ordered Sc2Se0.25S1.25Te1.5 (#6) | rev-vdW-DF2 | formation energy per atom: -1.57 eV atom⁻¹